First-principles data

Calculations on triclinic K2Mg2CuAgSe4 [P-1] with LDA yield a m_e* of 0.33 m0. With SCAN+rVV10, we obtain for monoclinic tantalum telluride (Ta2Te3) [P21/m] a DOS near E_F (about ±0.2 eV) of 0.346 states/eV per atom. With r²SCAN, we obtain for a Zn-for-Ag substitution in monoclinic intermetallic La4Au3Ag [Pm] (1 in every 4 substituted) a DOS near E_F (about ±0.4 eV) of 0.859 states/eV per atom. With HISS, we obtain for a neutral Al-on-Yb antisite defect in tetragonal intermetallic YbGa2Al2 [I4/mmm] (25 atoms per supercell) a DOS near E_F (about ±0.4 eV) of 0.241 states/eV per atom. With r²SCAN, we obtain for tetragonal ScMnAsO [P4/nmm] a DOS near E_F (about ±0.4 eV) of 0.471 states/eV per atom, a spin polarization near the Fermi level of 18.11 % and a largest on-site spin moment of 3.526 Bohr magnetons. With PBEsol, we obtain for monoclinic intermetallic MnNi3Ga (010) [C2/c] (12.9 Å thick film) a workfunction of 4.6 eV. Calculations on orthorhombic intermetallic WRh3 (001) [Pmmn] (4.7 Å thick film) with PET-OMat-S (machine-learned potential) yield a surface energy γ of 2.2 J m-2. Calculations on an Al-for-Mn substitution in B2 NiMn [Pm-3m] (1 in every 16 substituted) with r²SCAN yield a lattice parameter along the a axis of 2.917 Å, an avg. dopant–NN distance (8 neighbors) of 2.522 Å and a ΔV_atom/V_atom of -0.229 %. With HSE06, we obtain for hexagonal hafnium zirconium oxide (HfZr5O6) [P-62m] a ΔH_f of -2.8 eV per atom. With rev-vdW-DF2, we obtain for the (100) face of monoclinic cesium cadmium indium phosphide (CsCdInP2) [C2/m] (6.8 Å thick film) an EA of 2.8 eV. With r2SCAN+rVV10, we obtain for a neutral Ni-site vacancy (site 4 of 5) in orthorhombic intermetallic PtPd2Ni5 [Pmm2] (32 atoms per supercell) (remark: doubtful: the cells may be in different spin or electronic states, so their differences needn't come from the stated change) a DOS near E_F (about ±0.4 eV) of 1.066 states/eV per atom, a spin polarization near the Fermi level of -68.80 % and a total magnetic moment per cell of 20.2 Bohr magnetons. With r2SCAN+SOC, we obtain for tetragonal intermetallic TiIr4Al5 (110) [P4/mmm] (8.3 Å thick film) (remark: doubtful: it includes the strain energy of another functional's geometry) a surface energy γ of 2.1 J m-2. With PBEsol, we obtain for tetragonal Ga2GeSe [I-42d] a ΔH_f of -0.3 eV per atom. Calculations on tetragonal intermetallic NiZnAl4 (110) [I41/amd] (8.2 Å thick film) with r²SCAN yield an average nearest-neighbour interatomic distance of 2.424 Å, a slab thickness between the outermost nuclei of 6.461 Å and a closest atom–atom distance of 2.365 Å. With revTPSS, we obtain for Br substituting for Se (site 5 of 7) in Hf3ZrSe7Te [P3m1] (1 in 21) a DOS near E_F (about ±0.4 eV) of 0.260 states/eV per atom. Calculations on triclinic intermetallic La6IrNi [P-1] with PBEsol yield a cell volume per atom of 33 Å^3/atom. With HSE06, we obtain for the (100) face of orthorhombic mercury zinc selenide (HgZnSe2) [Pna21] (14.3 Å thick film) an average nearest-neighbour interatomic distance of 2.482 Å, a slab thickness between the outermost nuclei of 12.60 Å and a closest atom–atom distance of 2.352 Å. With PET-OMat-S (machine-learned potential), we obtain for Ta4MnNb5Ni2 [C2/m] a VRH shear modulus G of 60.54 GPa, a Young's modulus E in the Hill approximation of 163.8 GPa, a Γ-point frequency of the computational cell's topmost phonon branch of 355.0 cm⁻¹, an excess enthalpy over a mechanical mixture of R-3m Ta2Nb3Ni and R-3m Ta2Mn3Ni of 12.26 meV/atom, a Poisson's ratio ν_H in the Hill approximation of 0.352 and a longitudinal sound speed in the polycrystalline material of 4.861 km s⁻¹. With PBEsol, we obtain for trigonal Ga3AlP2Sb2 (11-20) [P3m1] (8.2 Å thick film) a surface energy γ of 0.5 J m-2. With AM05, we obtain for a Mo-for-Ag substitution in orthorhombic AgCNS (1 in every 8 substituted) a total magnetic moment per cell of 3.001 Bohr magnetons and a largest on-site spin moment of 1.935 Bohr magnetons. With PBEsol+DMFT, we obtain for a (0001) surface slab of titanium aluminum oxide (Ti6Al2O) (film thickness ~9 Å, plane indexed on the ordered lattice) a calculated band gap of 0.0 eV. Calculations on a 2D form of monoclinic HfSTe [P2/m] (1L nanosheet) with HSE12 yield a valence band maximum below the vacuum level of 5.1 eV. With HSE06, we obtain for the (10-10) surface of MgCuP [P63mc] (3.4 Å film) a calculated band gap of 0.0 eV. With r2SCAN+SOC, we obtain for a Li-for-Zn substitution in hexagonal intermetallic SrIrZn2 [P63/mmc] (1 in every 16 substituted) a DOS near E_F (about ±0.4 eV) of 0.519 states/eV per atom. With PBEsol, we obtain for a neutral interstitial Ar atom in tetragonal copper iron diselenide [P-42m] (32 atoms per supercell) a DOS near E_F (about ±0.4 eV) of 0.472 states/eV per atom, a total magnetic moment per cell of 0.001 Bohr magnetons and a largest on-site spin moment of 2.796 Bohr magnetons. With HSE06, we obtain for a Pb-for-Ag substitution in triclinic cesium silver niobium sulfide (Cs2AgNbS4) [P-1] (1 in every 4 substituted) a ΔV_atom/V_atom of 2.691 %. Calculations on Mn3FeB4 [Pm] with PBEsol yield a longitudinal sound speed in the polycrystalline material of 8.883 km s⁻¹, a polycrystalline transverse sound velocity of 5.218 km s⁻¹ and a Debye temperature from elastic wave velocities of 860.8 K. Calculations on a neutral H interstitial in Y4InSe3 [I4/mmm] (32-atom cell, from the pure elements) with HSE06 (remark: doubtful: it includes the strain energy of another functional's geometry) yield a ΔE_f of 0.3 eV. With PBEsol, we obtain for a Zr-for-Ta substitution in cubic intermetallic TaCoNiAl [F-43m] (1 in every 8 substituted) a substitution energy E_sub of -0.6 eV. Calculations on orthorhombic strontium manganese nitride (Sr3MnN3) [Cmcm] with HSE06 yield a calculated largest eigenvalue gap in the neighborhood of the Fermi level of 1.389 eV, a calculated HOMO-LUMO energy gap ΔE_HL of 1.389 eV and a largest on-site spin moment of 1.883 Bohr magnetons. Calculations on a Cl-for-O substitution (next to 3 Lu) in hexagonal lanthanum lutetium scandium oxide (La2LuScO6) [P-6m2] (1 in every 24 substituted) with PBEsol yield a total magnetic moment per cell of 1 Bohr magnetons and a largest on-site spin moment of 0.059 Bohr magnetons. Calculations on Ti5IrGa2 [I4/mmm] with r2SCAN+SOC yield a DOS near E_F (about ±0.4 eV) of 0.773 states/eV per atom.